DFT (LDA) run on 4H-SiC [P63mc], Fe substituting for Si (site 2 of 2), 1 in 16 finished: substitution energy E_sub = 3.5 eV
r²SCAN+SOC run on L12 TiPt3 [Pm-3m, no. 221] finished: DOS near EF (about ±0.4 eV) = 0.639 states/eV per atom